With r2SCAN+rVV10, we obtain for a T-phase (P42/nmc) Hf₀.₅Zr₀.₅O₂ (001) film with 6 layers of metal ions and vacuum on both sides (layered order with alternate Hf and Zr planes, 3.6 × 3.6 × 5.2 Å reference cell for indices, 1×2 in-plane repeat, no surface passivation) (remark: not checked against measurements; it may have no barrier to the lower form; only metastable) an effective coordination number in cation layer 1 (counted from the surface, mean of both faces) of 4.7, an effective coordination number in cation layer 2 (counted from the surface, mean of both faces) of 5.8 and an effective coordination number in cation layer 3 (counted from the surface, mean of both faces) of 6.2.